DD-RSH-CAM predicts that a Pb_Ba center in rhombohedral BaO3Ti has a Pb–O nearest-neighbour bond length for charge +2 of 2.14 Å, an off-center displacement of Pb (charge state +2) of 0.76 Å, a Pb–O nearest-neighbour bond length for charge 0 of 2.49 Å and an off-center displacement of Pb (charge state 0) of 0.27 Å. DFT-HSE06 predicts that a Pb_Nb center in B-Nb2O5 has a Pb–O nearest-neighbour bond length for charge +1 of 2.09 Å, an off-center displacement of Pb (charge state +1) of 0.12 Å, a Pb–O nearest-neighbour bond length for charge -1 of 2.04 Å, an off-center displacement of Pb (charge state -1) of 0.06 Å, a Pb–O nearest-neighbour bond length for charge -3 of 2.27 Å and an off-center displacement of Pb (charge state -3) of 0.31 Å.